* IrWO₅ (Amm2), Ta_{W} defect, on 1 of 4 sublattice sites: revPBE D(E) averaged from about 0.4 eV below to about 0.4 eV above EF 0.264 states/eV per atom
* TaNb₃S₄Se₄ (P3m1), In_{Nb} defect (site 2 of 3), on 1 of 9 sublattice sites: PBE+D3(BJ) (remark: doubtful) D(E) averaged from about 0.4 eV below to about 0.4 eV above EF 0.675 states/eV per atom
* ScCu₂N₂Cl (P6̄m2), Cl_{N}× defect, calculated in a cell of 24 atoms: GGA-PBEsol D(E) averaged from about 0.4 eV below to about 0.4 eV above EF 0.678 states/eV per atom
* RuIr₂NiSi₈ (Cmmm), Ga_{Ir} defect, on 1 of 4 sublattice sites: DFT-LDA D(E) averaged from about 0.4 eV below to about 0.4 eV above EF 0.291 states/eV per atom
* TaC (P6₃mc), Cᵢ× defect, calculated in a cell of 32 atoms: GGA-PBE D(E) averaged from about 0.4 eV below to about 0.4 eV above EF 0.341 states/eV per atom
* Ga₃AsSb₂ (P3m1), Sn_{Ga} defect (next to 1 As and 3 Sb), on 1 of 12 sublattice sites: revPBE D(E) averaged from about 0.4 eV below to about 0.4 eV above EF 0.119 states/eV per atom
* ZrN (P6₃/mmc), Bi_{Zr} defect, on 1 of 18 sublattice sites: optB88-vdW D(E) averaged from about 0.4 eV below to about 0.4 eV above EF 0.283 states/eV per atom
* SnGeBi₂Sb₂Se₈, nanosheet: DFT-LDA D(E) averaged from about 0.4 eV below to about 0.4 eV above EF 0.138 states/eV per atom, alloy formation energy referenced to the corresponding SnGeBi₄Se₈ and SnGeSb₄Se₈ sheets 1.308 meV per atom
* Ga4P3N (P-43m): optB88-vdW (remark: doubtful) D(E) averaged from about 0.4 eV below to about 0.4 eV above EF 0.044 states/eV per atom
* ScCd₃ (P6₃/mmc), Lu_{Sc} defect, on 1 of 6 sublattice sites: GGA-PBEsol D(E) averaged from about 0.4 eV below to about 0.4 eV above EF 0.558 states/eV per atom
* hcp Ni, Pt_{Ni} defect, 6.25% Pt-doped: LAK D(E) averaged from about 0.4 eV below to about 0.4 eV above EF 1.058 states/eV per atom, spin polarisation in the vicinity of the Fermi level -76.05 %, cell spin magnetic moment 11.68 μ_B, largest on-site spin moment 0.827 μ_B
* TiCrC₂ (R3̄m), V_{Cr}× defect, calculated in a cell of 28 atoms: DFT-LDA D(E) averaged from about 0.4 eV below to about 0.4 eV above EF 0.520 states/eV per atom
* ordered Hf₀.₅Zr₀.₅C (R3̄m): GGA-PBEsol D(E) averaged from about 0.4 eV below to about 0.4 eV above EF 0.155 states/eV per atom
* Nb2W3C2N3 (P3m1): GGA-PBE D(E) averaged from about 0.4 eV below to about 0.4 eV above EF 0.287 states/eV per atom
* Ga4As3Bi (Pmm2): GGA-PBEsol D(E) averaged from about 0.4 eV below to about 0.4 eV above EF 0.043 states/eV per atom
* Cu3Al (Pmmm), neutral Cu vacancy (next to 4 Al and 8 Cu), 32-atom cell: r²SCAN D(E) averaged from about 0.4 eV below to about 0.4 eV above EF 0.278 states/eV per atom